In-Ga-Zn oxide (amorphous, 2:3:1 metal atomic ratio), Zn atom (neighbours O at 1.94, 1.94 and 1.96 Å; nearest metal Zn at 2.57 Å; 1.88 Å from the defect) at an O vacancy (charge +1; the missing O was bonded to 1 In, 1 Ga and 2 Zn; nearest metals Zn at 1.9 Å, Zn at 1.9 Å, Ga at 2.0 Å, In at 2.4 Å and In at 3.3 Å)
functional: DFT-r2SCAN
remark: not checked against measurements; a learned potential made the glass; the structure isn't a minimum in HSE06; the isotropic part lacks core polarization; this form is never the stable one in HSE06
isotropic ⁶⁷Zn hyperfine coupling constant: 230 MHz
⁶⁷Zn hyperfine coupling Axx (smallest-magnitude principal value): 217 MHz
principal value of A(⁶⁷Zn) with the second-largest magnitude: 221 MHz
principal ⁶⁷Zn HFCC (largest in magnitude): 251 MHz

gas-phase ion-pair formation e⁻ + BH2Et → BH2⁻ + C2H5⁺ + e⁻
functional: ωB97M-V//ωB97X-D3(BJ)
remark: not checked against measurements; a ground state's spin is unsure
0 K thermochemical threshold energy: 12.13 eV